Calculated properties

Within HSE06 (partly with r2SCAN force constants) + T-matrix and Boltzmann transport, Li_Si in 4H-silicon carbide (4H polytype, quasi-cubic (k) Si site, charge -3, no free-carrier scattering, 1e20 defects/cm³, averaged over directions) (remark: the same calculation in r2SCAN missed its lab check on dopants that give free carriers) is found to have a κL (300 K, defect mass perturbation only) of 391 W/(m·K). Te on Si's site in diamond cubic Si (space group Fd-3m) (charge +1, 1 unpaired electron, no free-carrier scattering, 1e20 defects/cm³) was studied in HSE06 (partly with r2SCAN force constants) + T-matrix and Boltzmann transport (remark: the same calculation in r2SCAN missed its lab check on dopants that give free carriers; leaves out scattering by the defect's spin or reorientation; from a small supercell, whose images affect the defect strongly), where its κL (300 K, defect mass perturbation only) equals 76.8 W/(m·K) and its lattice thermal conductivity at 300 K with defect scattering from force-constant changes only equals 98.3 W/(m·K). Within HSE06 (partly with r2SCAN force constants) + T-matrix and Boltzmann transport, B_As in cubic gallium arsenide (charge -2, no free-carrier scattering, 1e20 defects/cm³) (remark: the same calculation in r2SCAN missed its lab check on dopants that give free carriers; the defect's scattering is probably a little low) is found to have a lattice thermal conductivity at 300 K with defect scattering from force-constant changes only of 37.3 W/(m·K). Si_P in zinc-blende indium phosphide (charge -1, no free-carrier scattering, 1e20 defects/cm³) was studied in r2SCAN + T-matrix and Boltzmann transport (remark: this method missed its lab check on dopants that give free carriers; the defect's scattering is probably a little low; the change in the bonds probably reaches beyond the atoms calculated), where its lattice thermal conductivity at 300 K with defect scattering from force-constant changes only equals 49.2 W/(m·K). Sb_B in cubic boron arsenide (charge +2, no free-carrier scattering) was studied in PBEsol (partly with r2SCAN force constants) + T-matrix and Boltzmann transport (remark: the same calculation in r2SCAN missed its lab check on dopants that give free carriers; from a small supercell, whose images affect the defect strongly), where its phonon thermal conductivity at 300 K and a defect density of 1 × 10¹⁷ cm⁻³ equals 1230 W/(m·K), its lattice component of the thermal conductivity at 300 K with 1 × 10¹⁸ defects per cm³ equals 1070 W/(m·K), its lattice thermal conductivity at 300 K for a defect concentration of 1 × 10¹⁹ cm⁻³ equals 526 W/(m·K), its lattice contribution to the thermal conductivity at 300 K with 1 × 10²⁰ defects per cm³ equals 144 W/(m·K) and its 300 K lattice thermal conductivity at a defect density of 1E21 cm-3 equals 42.4 W/(m·K). Within HSE06 (partly with r2SCAN force constants) + T-matrix and Boltzmann transport, As on Ga's site in ZnInGaO4 (space group R3m) (ordered model, neutral, 1e20 defects/cm³) (remark: the same calculation in r2SCAN missed its lab check; the real, disordered material conducts heat much less well) is found to have an in-plane (⊥ c) lattice thermal conductivity at 300 K of 18.6 W/(m·K) and a κL ∥ c at 300 K of 14.8 W/(m·K). H_i in alpha-alumina (charge +1, no free-carrier scattering, 1e20 defects/cm³, averaged over directions) was studied in HSE06 (partly with r2SCAN force constants) + T-matrix and Boltzmann transport (remark: the same calculation in r2SCAN missed its lab check on dopants that give free carriers; the defect's scattering is probably a little low), where its lattice thermal conductivity κL at 300 K with the defect modeled as a massless force-constant perturbation equals 34.6 W/(m·K). Within HSE06 (partly with r2SCAN force constants) + T-matrix and Boltzmann transport, Si_Al in aluminum antimonide (space group F-43m) (charge +1, no free-carrier scattering) (remark: the same calculation in r2SCAN missed its lab check on dopants that give free carriers; the defect's scattering is probably a little low) is found to have a phonon thermal conductivity at 300 K and a defect density of 1 × 10¹⁷ cm⁻³ of 68.6 W/(m·K), a lattice component of the thermal conductivity at 300 K with 1 × 10¹⁸ defects per cm³ of 68.3 W/(m·K), a lattice thermal conductivity at 300 K for a defect concentration of 1 × 10¹⁹ cm⁻³ of 65.6 W/(m·K), a lattice contribution to the thermal conductivity at 300 K with 1 × 10²⁰ defects per cm³ of 51.0 W/(m·K) and a 300 K lattice thermal conductivity at a defect density of 1E21 cm-3 of 27.2 W/(m·K). zinc-blende Ge0.5Si0.5 (ordered model) was studied in HSE06 (partly with r2SCAN force constants) + Boltzmann transport (3- and 4-phonon and isotope scattering) (remark: not checked against measurements; the real, disordered material conducts heat much less well), where its lattice contribution to thermal conductivity at 300 K including boundary scattering with Lb = 20 nm equals 10.7 W/(m·K), its lattice contribution to thermal conductivity at 300 K including boundary scattering with Lb = 100 nm equals 30.4 W/(m·K) and its lattice contribution to thermal conductivity at 300 K including boundary scattering with Lb = 1000 nm equals 75.5 W/(m·K). Within HSE06 (partly with r2SCAN force constants) + T-matrix and Boltzmann transport, Fe_Ga in wurtzite gallium nitride (neutral, 5 unpaired electrons, 1e20 defects/cm³, averaged over directions) (remark: the same calculation in r2SCAN missed its lab check; leaves out scattering by the defect's spin or reorientation) is found to have a κL (300 K, defect mass perturbation only) of 222 W/(m·K) and a lattice thermal conductivity at 300 K with defect scattering from force-constant changes only of 224 W/(m·K). Within r2SCAN + T-matrix and Boltzmann transport, Sb_Mg in magnesium oxide (space group Fm-3m) (charge +3, no free-carrier scattering, 1e20 defects/cm³) (remark: this method missed its lab check on dopants that give free carriers) is found to have a κL (300 K, defect mass perturbation only) of 43.5 W/(m·K). H_Ge in diamond-cubic germanium (space group Fd-3m) (charge -3, H relaxed off the site, like an interstitial beside a vacancy, no free-carrier scattering, 1e20 defects/cm³) was studied in HSE06 (partly with r2SCAN force constants) + T-matrix and Boltzmann transport (remark: the same calculation in r2SCAN missed its lab check on dopants that give free carriers; rough, as its electronic state depends on the k-points; rough, as an atom is too loosely held to be harmonic), where its lattice contribution to thermal conductivity at 300 K including boundary scattering with Lb = 20 nm equals 5.62 W/(m·K), its lattice contribution to thermal conductivity at 300 K including boundary scattering with Lb = 100 nm equals 9.14 W/(m·K) and its lattice contribution to thermal conductivity at 300 K including boundary scattering with Lb = 1000 nm equals 13.6 W/(m·K). Within PBEsol (partly with r2SCAN force constants) + T-matrix and Boltzmann transport, Hf on Zn's site in wurtzite ZnO (space group P63mc) (charge +2, no free-carrier scattering, averaged over directions) (remark: the same calculation in r2SCAN missed its lab check on dopants that give free carriers; the defect's scattering is probably a little low; the change in the bonds probably reaches beyond the atoms calculated) is found to have a phonon thermal conductivity at 300 K and a defect density of 1 × 10¹⁷ cm⁻³ of 46.3 W/(m·K), a lattice component of the thermal conductivity at 300 K with 1 × 10¹⁸ defects per cm³ of 45.4 W/(m·K), a lattice thermal conductivity at 300 K for a defect concentration of 1 × 10¹⁹ cm⁻³ of 40.4 W/(m·K), a lattice contribution to the thermal conductivity at 300 K with 1 × 10²⁰ defects per cm³ of 24.8 W/(m·K) and a 300 K lattice thermal conductivity at a defect density of 1E21 cm-3 of 8.64 W/(m·K). H_O in baddeleyite-type hafnium oxide (threefold O site, charge -1, H relaxed off the site, no free-carrier scattering, 1e20 defects/cm³, axes a < b < c) was studied in r2SCAN + T-matrix and Boltzmann transport (remark: this method missed its lab check on dopants that give free carriers; the defect's scattering is probably a little low; the change in the bonds probably reaches beyond the atoms calculated; the host's anharmonic force constants fit less well than usual), where its lattice contribution to the thermal conductivity parallel to a at 300 K equals 10.2 W/(m·K), its lattice contribution to the thermal conductivity along [010] at 300 K equals 10.9 W/(m·K) and its lattice contribution to the thermal conductivity normal to both the a and b axes at 300 K equals 8.83 W/(m·K). C_O in rutile tin dioxide (charge +4, C relaxed off the site, like an interstitial beside a vacancy, no free-carrier scattering, 1e20 defects/cm³, averaged over directions) was studied in r2SCAN + T-matrix and Boltzmann transport (remark: this method missed its lab check on dopants that give free carriers; the defect's scattering is probably a little low), where its lattice thermal conductivity at 300 K with defect scattering from force-constant changes only equals 18.6 W/(m·K). C_Al in zinc-blende aluminum phosphide (space group F-43m) (charge +1, no free-carrier scattering, 1e20 defects/cm³) was studied in HSE06 (partly with r2SCAN force constants) + T-matrix and Boltzmann transport (remark: the same calculation in r2SCAN missed its lab check on dopants that give free carriers; the defect's scattering is probably a little low), where its lattice thermal conductivity at 300 K with defect scattering from force-constant changes only equals 65.8 W/(m·K). Within HSE06 (partly with r2SCAN force constants) + T-matrix and Boltzmann transport, Fe_i in wurtzite aluminum nitride (space group P6_3mc) (charge +2, no free-carrier scattering, 1e20 defects/cm³, averaged over directions) (remark: the same calculation in r2SCAN missed its lab check on dopants that give free carriers; the defect's scattering is probably a little low) is found to have a lattice thermal conductivity κL at 300 K with the defect modeled as a massless force-constant perturbation of 221 W/(m·K). Sn_Ge in rutile germanium dioxide (neutral, 1e20 defects/cm³, averaged over directions) was studied in PBEsol (partly with r2SCAN force constants) + T-matrix and Boltzmann transport (remark: the same calculation in r2SCAN missed its lab check), where its κL (300 K, defect mass perturbation only) equals 41.5 W/(m·K) and its lattice thermal conductivity at 300 K with defect scattering from force-constant changes only equals 42.0 W/(m·K). In_Si in β-silicon nitride (charge -1, no free-carrier scattering, averaged over directions) was studied in r2SCAN + T-matrix and Boltzmann transport (remark: this method missed its lab check on dopants that give free carriers; the defect's scattering is probably a little low; may not be converged in the phonon mesh; rough, as it's largely extrapolated to long waves; this method makes the pure crystal's conductivity far too high), where its 300 K lattice thermal conductivity at a defect density of 1E21 cm-3 equals 21.4 W/(m·K). Si_P in zinc-blende gallium phosphide (space group F-43m) (charge -1, no free-carrier scattering, 1e20 defects/cm³) was studied in r2SCAN + T-matrix and Boltzmann transport (remark: this method missed its lab check on dopants that give free carriers), where its κL (300 K, defect mass perturbation only) equals 104 W/(m·K). Within PBEsol (partly with r2SCAN force constants) + T-matrix and Boltzmann transport, Ta_In in bixbyite indium oxide (space group Ia-3) (C2-symmetric In site, charge +2, no free-carrier scattering, 1e20 defects/cm³) (remark: the same calculation in r2SCAN missed its lab check on dopants that give free carriers; the defect's scattering is probably a little low) is found to have a lattice thermal conductivity at 300 K with defect scattering from force-constant changes only of 11.8 W/(m·K). P_O in corundum-type gallium oxide (charge -1, no free-carrier scattering, averaged over directions) was studied in HSE06 (partly with r2SCAN force constants) + T-matrix and Boltzmann transport (remark: the same calculation in r2SCAN missed its lab check on dopants that give free carriers; the defect's scattering is probably a little low), where its phonon thermal conductivity at 300 K and a defect density of 1 × 10¹⁷ cm⁻³ equals 14.7 W/(m·K), its lattice component of the thermal conductivity at 300 K with 1 × 10¹⁸ defects per cm³ equals 14.6 W/(m·K), its lattice thermal conductivity at 300 K for a defect concentration of 1 × 10¹⁹ cm⁻³ equals 14.2 W/(m·K), its lattice contribution to the thermal conductivity at 300 K with 1 × 10²⁰ defects per cm³ equals 11.4 W/(m·K) and its 300 K lattice thermal conductivity at a defect density of 1E21 cm-3 equals 6.24 W/(m·K). Within PBEsol (partly with r2SCAN force constants) + T-matrix and Boltzmann transport, S_C in diamond (carbon) (charge +2, no free-carrier scattering, 1e20 defects/cm³) (remark: the same calculation in r2SCAN missed its lab check on dopants that give free carriers; from a small supercell, whose images affect the defect strongly) is found to have a κL (300 K, defect mass perturbation only) of 962 W/(m·K) and a lattice thermal conductivity at 300 K with defect scattering from force-constant changes only of 1590 W/(m·K). Within r2SCAN + Boltzmann transport (3- and 4-phonon and isotope scattering), wurtzite beryllium oxide (space group P6_3mc) (averaged over directions) (remark: not checked against measurements) is found to have a lattice contribution to thermal conductivity at 300 K including boundary scattering with Lb = 20 nm of 55.0 W/(m·K), a lattice contribution to thermal conductivity at 300 K including boundary scattering with Lb = 100 nm of 155 W/(m·K) and a lattice contribution to thermal conductivity at 300 K including boundary scattering with Lb = 1000 nm of 292 W/(m·K).